- Ca2Rh3In (R-3m): PET-OMat-S (machine-learned potential) shear modulus (Hill average) 39.02 GPa, Young's modulus (Hill average) 103.3 GPa, elastic constant C11 153.7 GPa, elastic constant C12 66.09 GPa, elastic constant C13 65.94 GPa, elastic constant C33 176.2 GPa
- Be4SO3 (Cm): DFT (PBEsol) shear modulus (Hill average) 99.61 GPa, Young's modulus (Hill average) 246.2 GPa, highest zone-centre vibration of the computed cell 871.5 cm⁻¹, energy of mixing from BeO and BeS in the P63mc structure 271.2 meV/atom, Poisson's ratio (Hill average) 0.236, longitudinal speed of sound in a polycrystal 10.14 km/s
- Y₂ScAlN₄ (#47): MACE-MPA-0+D3(BJ) (machine-learned potential) shear modulus (Hill average) 124.6 GPa, Young's modulus (Hill average) 306.6 GPa, Poisson's ratio (Hill average) 0.230, longitudinal speed of sound in a polycrystal 8.337 km/s, transverse speed of sound in a polycrystal 4.938 km/s, elastic Debye temperature 703.2 K
- Sn₂SiGe₂ (#160): PET-OMat-S (machine-learned potential) shear modulus (Hill average) 28.62 GPa, Young's modulus (Hill average) 71.57 GPa, elastic constant C11 87.09 GPa, elastic constant C12 25.69 GPa, elastic constant C13 26.27 GPa, elastic constant C33 100.7 GPa